DFT results

* Au1 Ga1 Se2 (C2, monoclinic): PBEsol (remark: without LO-TO splitting) highest phonon wavenumber at q = 0 (without LO–TO splitting) 260 cm-1
* spinel magnesium indium selenide: PBEsol (remark: without LO-TO splitting) highest phonon wavenumber at q = 0 (without LO–TO splitting) 255 cm-1
* Co2 Ge2 Lu1 (I4/mmm, tetragonal), +3% [001] uniaxial strain, lateral dimensions fixed: r²SCAN (remark: without LO-TO splitting) highest phonon wavenumber at q = 0 (without LO–TO splitting) 305 cm-1
* Cs2SeCl4Br2 (I4/mmm), +3% biaxial strain in the (001) plane: PBEsol (remark: without LO-TO splitting) highest phonon wavenumber at q = 0 (without LO–TO splitting) 260 cm-1
* Au1 Lu1 O1 S1 (Cmme, orthorhombic): PBEsol (remark: without LO-TO splitting) highest phonon wavenumber at q = 0 (without LO–TO splitting) 521 cm-1
* NiAuIn (Imma): MACE-MPA-0 (machine-learned potential) (remark: without LO-TO splitting) highest phonon wavenumber at q = 0 (without LO–TO splitting) 212 cm-1
* Nb1 O7 Sc2 Si1 (Cm, monoclinic): PET-OMat-S (machine-learned potential) (remark: without LO-TO splitting) highest phonon wavenumber at q = 0 (without LO–TO splitting) 961 cm-1
* SrCaI4 (P2/m), -2% biaxial strain in the (100) plane: rVV10 (remark: without LO-TO splitting) highest phonon wavenumber at q = 0 (without LO–TO splitting) 194 cm-1
* Ge1 Ni7 (Fm-3m, cubic), +3.6% (001) biaxial strain, out-of-plane dimension fixed: PBEsol (remark: without LO-TO splitting) highest phonon wavenumber at q = 0 (without LO–TO splitting) 267 cm-1
* Br2 O2 Sr2 Zn1 (C2/m, monoclinic), +0.5% (100) biaxial strain: PBEsol (remark: without LO-TO splitting) highest phonon wavenumber at q = 0 (without LO–TO splitting) 689 cm-1
* Pd1 Pt1 Se4 (C2/m, monoclinic), +0.75% (100) biaxial strain: r²SCAN+D3(BJ) (remark: without LO-TO splitting) highest phonon wavenumber at q = 0 (without LO–TO splitting) 231 cm-1
* Ge1 In2 S1 (R-3m, rhombohedral), lattice fixed to that of In2SiS: PBEsol (remark: without LO-TO splitting) highest phonon wavenumber at q = 0 (without LO–TO splitting) 182 cm-1
* CuHfN2 (I41/amd): r²SCAN (remark: without LO-TO splitting) highest phonon wavenumber at q = 0 (without LO–TO splitting) 645 cm-1
* Ca1 Mn2 O8 (P-3m1, trigonal): r²SCAN+D3(BJ) (remark: without LO-TO splitting) highest phonon wavenumber at q = 0 (without LO–TO splitting) 1020 cm-1
* Al3 Cu2 (I4/mmm, tetragonal), under 4 GPa: r²SCAN (remark: without LO-TO splitting) highest phonon wavenumber at q = 0 (without LO–TO splitting) 327 cm-1
* P1 S2 Y3 (Immm, orthorhombic): SevenNet-l3i5 (machine-learned potential) (remark: without LO-TO splitting) highest phonon wavenumber at q = 0 (without LO–TO splitting) 288 cm-1